r2SCAN predicts that phosphorus substituting for selenium ($\mathrm{P_{Se}}$) (4-fold site) in orthorhombic Y$_{2}$CaSe$_{4}$ [Imma] (on 1 of 32 sublattice sites) has a ΔE$_{sub}$ of 2.80 eV.